When Ti6N (P-31m) is calculated with LDA, the DOS within ~0.4 eV of EF is 1.002 states/eV per atom.

We ran HSE06 on L12 Sn3U (remark: not the ground state; doubtful) and found that its electron spin polarization in an energy window around EF is 12.59 % and its maximum spin magnetic moment on a single atom is 2.458 Bohr magnetons.